DFT results

Within r2SCAN, an O vacancy in a stack of monoclinic HfO2(010) sandwiched between Mo(110) electrodes (8.7 Å from the electrode's outer plane at interface 1, in the monoclinic HfO2, at a site bonded to 3 Hf, 9.4×10¹³ per cm²) (remark: one site in one model; not checked against measurements) is found to have a formation energy at the electrode's Fermi level (against O2 molecules) of 6.87 eV, a scavenging energy to move this site's O into the electrode (negative if favourable) (between the electrode's inner atoms) of 6.10 eV and an energy to move this site's O to the nearer interface (negative if favourable) of 2.18 eV.
Mn at the Σ5 (210)[001] symmetric tilt grain boundary in bcc Mo (one solute atom per 0.89 nm²) was studied in r2SCAN (remark: only its sign was checked against measurements; the fracture surfaces are metastable), where its Rice-Wang change in the work of separation per solute atom (negative if embrittling) (solute left where the cleavage finds it) equals -0.79 eV and its change in the work of separation per area (solute left where the cleavage finds it) equals -0.14 J/m².
Hf on Si's site next to a vacancy of O in α-quartz SiO2 in P3221 (charge -1, spin 1/2, about C1 symmetry, nucleus: Si with 3 O at 1.68 Å and 1 Hf at 2.62 Å, 2.62 Å from the atom with the most spin) was studied in HSE06 (remark: a lower, rearranged state exists; the isotropic part lacks core polarization), where its principal ²⁹Si hyperfine value (smallest in size) equals 55.4 MHz, its principal ²⁹Si hyperfine value (middle in size) equals 79.8 MHz and its principal ²⁹Si hyperfine value (largest in size) equals 89.1 MHz.
SrAl2Si2 in P-3m1 (r2SCAN structure) was studied in LAK + Boltzmann transport with a constant relaxation time (remark: the same calculation in r2SCAN missed its lab check on Hall coefficients for a constant mean free path; its Fermi surface is small, so slight doping could change this greatly; the mean Hall coefficient's sign depends on the scattering that is assumed; so anisotropic that a polycrystal's value can lie far from the mean), where its ordinary weak-field Hall coefficient at 295 K (negative if electron-like) (field along a) equals 279 ×10⁻¹⁰ m³/C, its ordinary weak-field Hall coefficient at 295 K (negative if electron-like) (field along c) equals 424 ×10⁻¹⁰ m³/C and its ordinary weak-field Hall coefficient at 295 K (negative if electron-like) (averaged over directions) equals 327 ×10⁻¹⁰ m³/C.
Within LAK on r2SCAN geometries, P-substituted 3C-SiC (F-43m, 0.926% of the Si sublattice, dopant concentration 4.5×10²⁰ cm⁻³) (periodic array of neutral dopants, at the undoped r2SCAN lattice, no spin-orbit coupling) (remark: not checked against measurements) is found to have a number of free electrons per dopant of 1.
the aqueous species Hf(C2H3O2)(OH)(H2O)4²⁺ (pentagonal bipyramidal, singlet, ligand bound by 2 carboxyl O; ligand, in any protonation state: acetate) was studied in ωB97M-V/SMD//B3LYP-D4 with no outer waters, where its intrinsic atomic orbital charge on Hf equals 1.80 e, its intrinsic atomic orbital charge on the acetate ligand equals -0.44 e, its mean intrinsic atomic orbital charge per water ligand equals 0.24 e, its intrinsic atomic orbital charge on the hydroxide ligand equals -0.31 e and its intrinsic atomic orbital charge on the most positive H equals 0.454 e.
Within rev-vdW-DF2, an ordered monolayer of the amine C4H11N (R-NH2 → RNH2*, R = butyl) on clean Cu(111) single-crystal surface (3.64 molecules per nm², 1 per cell) (remark: this kind of calculation missed its lab check) is found to have a monolayer thickness (from the uncoated surface's top atom to the molecules', not counting H) of 5.0 Å.
Within HSE06, a Si atom (bonded to 1 H at 1.48 Å, 1 O at 1.66 Å and 2 Si at 2.31 to 2.33 Å; 0.6 Å into the Si from the Si/SiO2 interface at the channel's upper face) in a stack of Si(001)/SiO2/Hf0.5Zr0.5O2 stack (remark: one small model of the interface) is found to have an intrinsic-atomic-orbital (IAO) charge of Si (ground state) of 0.67 e.
Within r2SCAN, the perfect 60° dislocation in Ge in Fd-3m (Burgers vector 1/2⟨110⟩, line along ⟨110⟩, glide plane (111), core structure: glide set, with a 5/7 ring and a single period, dipole array with cores 20 Å apart) (remark: not checked against measurements; the cell has little or no gap, so it may not be converged) is found to have a smallest bond angle (at the core) of 79 degrees and a largest bond angle (at the core) of 151 degrees.
Within LAK on r2SCAN geometries, an O atom (bonded to 2 Ga and 1 Zn; 3.75 Å from the defect) at interstitial H (charge -1; as a hydroxyl; nearest metals Ga at 2.4 Å, Zn at 2.5 Å, Zn at 2.5 Å, Zn at 2.6 Å and Zn at 3.0 Å) in amorphous Ga-Zn-O with Ga:Zn = 1:5 (remark: such values missed their lab check; a learned potential made the glass; it may ionize in a larger cell; metals trap two of the electrons, and in HSE06 such forms are almost never as stable as charge +1; includes a lasting rearrangement of the glass) is found to have a quadrupole coupling C_Q of ¹⁷O of 4.48 MHz.
A C atom (in C3H9Si; bonded to 3 H and Si; one of 3 alike) of the adsorbed product of the step O-H* + SiMe3(NMe2) → O-SiMe3* + HNMe2 on hydroxyl-covered anatase TiO2(001) with a terminal OH density of 4.7 × 10¹⁴ cm⁻² (coverage 0.78 per nm²) was studied in r2SCAN on r2SCAN+rVV10 geometries (remark: the real surface's full reconstruction is left out; the product may have lower forms), where its Bader charge of C (ground state) equals -0.78 e, its Bader charge of C (with the core hole, counting its charge) equals -1.42 e and its adsorbate's gain of Bader electrons with the core hole (which overstates the charge transfer) equals 0.08.
Li2RhGa in F-43m was studied in PBEsol (remark: not checked against measurements), where its ballistic conductance per area (across the (001) plane) equals 0.817 ×10¹⁵ S/m², its ballistic conductance per area (across the (110) plane) equals 0.775 ×10¹⁵ S/m², its ballistic conductance per area (across the (111) plane) equals 0.774 ×10¹⁵ S/m² and its ballistic conductance per area (mean over all planes) equals 0.793 ×10¹⁵ S/m².
Within HSE06 on r2SCAN geometries, an In atom (bonded to 4 O; to 5 O without the defect; 2.61 Å from the defect) at an O vacancy (charge +2; the missing O was bonded to 3 In and 1 Zn; nearest metals Zn at 2.5 Å, In at 2.6 Å, In at 2.7 Å, In at 2.7 Å and In at 3.0 Å) in amorphous In-Zn oxide (In:Zn = 5:1) (remark: such values missed their lab check, which had only other elements; a learned potential made the glass; the sign means little, as η is near 1) is found to have a quadrupole coupling C_Q of ¹¹⁵In of -469 MHz.
Within r2SCAN+rVV10, a C atom (in C5H3F6O2; bonded to 3 F and C; one of 2 alike) of reacted hexafluoroacetylacetone (enol) (turned into C5H3F6O2 (with H from the slab, on Si)) on hydrogen-passivated Si(100)-2×1 surface with a single H on every dimer atom (coverage 0.85 per nm²) (remark: other products may be lower) is found to have a shortest bond length C-F of 1.34 Å, a longest bond length C-F of 1.35 Å, a bond length C-C of 1.51 Å and a height above the adsorbate-free surface's top heavy atom of 4.5 Å.
Within rev-vdW-DF2, CH3N(C)CH2CH(CH2)O(a) → CH3N(C)CH2CHCH2(a) + O(a) on the Ni(111) facet (remark: this method missed its lab check) is found to have an activation barrier from the adsorbed reactant of 0.44 eV.
An O atom (of a hydroxyl; neighbours Zn at 1.91 Å (which has 4 O), Zn at 1.97 Å (3 O); H at 1.002 Å; 1.0 Å from the defect) at interstitial H (charge -1; as a hydroxyl; nearest metals Zn at 2.4 Å, Zn at 2.5 Å, Zn at 2.7 Å, In at 3.2 Å and Ga at 3.3 Å) in low-density amorphous InGaZnO4 (5.53 g/cm³) was studied in HSE06 on r2SCAN geometries (remark: such values missed their lab check; a learned potential made the glass; it may ionize in a larger cell; metals trap two of the electrons, and in HSE06 such forms are almost never as stable as charge +1; includes a lasting rearrangement of the glass; the sign means little, as η is near 1), where its quadrupole coupling C_Q of ¹⁷O equals -3.87 MHz and its field-gradient asymmetry η equals 0.91.